Simulation summary

At the r2SCAN level, neutral V(Se) (site 2 of 2) in ordered ScSe₀.₈S₀.₂ (space group Immm) (supercell size: 30 atoms) shows a mean outward shift of the defect site's first shell of neighbours of -0.037 Å and a largest shift of a host atom of 0.084 Å.

According to TASK, Ni(Si) in wadsleyite (Mg₂SiO₄) (space group Imma) (site fraction 1/4) has a net spin moment of the cell of 3.993 μB and a largest spin moment on one atom of 2.091 μB.

At the r2SCAN level, ordered ScHf₀.₇₅Zr₀.₂₅N₂ (space group R3̄m) shows a lattice constant a of 6.386 Å and a lattice constant c of 15.66 Å.

According to r2SCAN+D3(BJ), In substituting for Zn (next to 4 Te) in Zn5STe4 (space group Cm) (1 in 25) (remark: doubtful: it includes the strain energy of another functional's geometry) has a substitution energy of 1.49 eV.

According to vdW-DF-cx, P(Se) (5-fold site) in CaY₂Se₄ (space group P2/m) (site fraction 1/16) (remark: doubtful: the moment doesn't fit the electron count, so bands are partly filled on this k-mesh) has a calculated widest gap near the Fermi level of 1.044 eV and a calculated gap between filled and empty levels of 0.000 eV.

At the PET-OMat-S (machine-learned potential) level, the (010) face of Sc₇Co₂S₂ (space group Imm2) (6.8 Å thick) shows a surface energy of 1.68 J/m².

According to SOGGA, the (101̄0) face of Sc₃Rh₄Cu (space group R3̄m) (6.4 Å thick) has a work function of 3.88 eV.

At the HSE06 level, the (110) face of HfS (space group I4₁md) (11.9 Å thick) shows a calculated band gap of 0.24 eV.

At the HISS level, Sb(Te) in Sr₂OTe (space group Cmcm) (site fraction 1/8) shows a calculated gap between filled and empty levels of 1.173 eV, a net spin moment of the cell of 1 μB and a largest spin moment on one atom of 0.570 μB.

According to HSE06, neutral Cdᵢ in CdZn₂Se₃ (space group I4̄m2) (supercell size: 30 atoms) has a largest shift of a host atom of 0.250 Å.

According to HSE06, Ba3ScTi2O9 (space group P-3m1) (remark: doubtful: the cell isn't fully relaxed) has a volume of 13.3 Å³ per atom.

At the HSE06 level, the (110) face of Mn₂Au₃Al (space group P4mm) (7.1 Å thick) shows a work function of 4.51 eV.